Computed values

| formula | system | method | remark | ground-state q_Bader(C) [e] | Bader charge on core-ionised C, counting the hole's positive charge [e] | number of electrons gained by the adsorbate on core-hole formation from Bader analysis, which overestimates the charge transfer | peak-to-peak variation of the initial-state carbon 1s shift among like atoms [eV] |
|---|---|---|---|---|---|---|---|
| amorphous SiO2 with 4.1 OH groups/nm² | C atom (in C6H16NSi; bonded to 3 H and Si; one of 2 alike) of the adsorbed product of the step O-H* + SiMe3(NEt2) → O-SiMe2(NEt2)* + CH4, coverage 0.69 × 10¹⁴ cm⁻² | r2SCAN on r2SCAN+rVV10 geometries | one small patch, and a learned potential made the glass; the surface is metastable, as it has a lower form; the product may have lower forms | -0.73 | -1.40 | 0.07 | 0.09 |